Computed values

Compound  Space group  Case  Theory  Result
MgAg2Zn  Fm-3m  Li substituting for Mg, 1 in 8  r2SCAN  a-axis length 6.404 Å; average distance from the dopant site to its 8 nearest neighbors 2.717 Å; relative change in volume per atom -0.786 %
ordered Sc0.5In0.5N  Pmmm, orthorhombic  -  r2SCAN  a-axis length 3.247 Å; unit-cell parameter b 4.584 Å; unit-cell parameter c 9.678 Å
Pd2GeO6  -  N dopant on an O site (next to 2 Ge and 1 Pd) in a sheet, 1 in every 30 substituted  HSE06  a-axis length 2.974 Å; unit-cell parameter b 15.44 Å; vertical distance between the top and bottom atoms 1.980 Å; average distance from the dopant site to its 3 nearest neighbors 1.961 Å; per-atom area change ΔA/A_0 0.483 %
Sc2RhGa3  P63/mmc, hexagonal  Zn dopant on a Ga site, 1 in every 18 substituted  r2SCAN  a-axis length 5.245 Å; unit-cell parameter c 8.358 Å; average distance from the dopant site to its 12 nearest neighbors 2.817 Å; relative change in volume per atom -0.188 %
nickel disilicide (NiSi2)  I4/mmm, tetragonal  -0.75% biaxial strain in the (001) plane  PBEsol  a-axis length 3.783 Å; unit-cell parameter c 5.447 Å
Sn3Ge13  Cm  Al substituting for Sn (site 3 of 3), 1 in 6  r2SCAN  a-axis length 14.20 Å; unit-cell parameter b 8.255 Å; unit-cell parameter c 7.146 Å; average distance from the dopant site to its 4 nearest neighbors 2.475 Å; relative change in volume per atom -1.417 %
β-cristobalite SiO2  I-42d  Se substituting for O, 1 in 16  HSE06  a-axis length 5.054 Å; unit-cell parameter c 7.471 Å; average distance from the dopant site to its 2 nearest neighbors 2.235 Å; relative change in volume per atom 3.360 %
CdAs2  I4122  Ru substituting for Cd, 1 in 8  r2SCAN  a-axis length 7.997 Å; unit-cell parameter c 4.647 Å; average distance from the dopant site to its 4 nearest neighbors 2.490 Å; relative change in volume per atom -2.601 %
IrRhIn2  P4/mmm, tetragonal  -  r2SCAN  a-axis length 4.589 Å; unit-cell parameter c 3.154 Å
Pd13Al9  P-3m1, trigonal  Zn dopant on an Al site (site 1 of 3), 1 in every 18 substituted  r2SCAN  a-axis length 8.360 Å; unit-cell parameter c 5.403 Å; average distance from the dopant site to its 8 nearest neighbors 2.652 Å; relative change in volume per atom -0.002 %
CsCO3  R-3c, rhombohedral  -  r2SCAN  a-axis length 5.990 Å; unit-cell parameter c 22.77 Å; density ρ 2.716 g/cm3; mean distance to the closest neighbouring atom 1.634 Å; shortest interatomic distance d_min 1.269 Å
wurtzstannite copper zinc silicon selenide  -  Ga dopant on a Cu site, 1 in every 8 substituted  r2SCAN  a-axis length 7.749 Å; unit-cell parameter b 6.857 Å; unit-cell parameter c 6.489 Å; relative change in volume per atom 1.980 %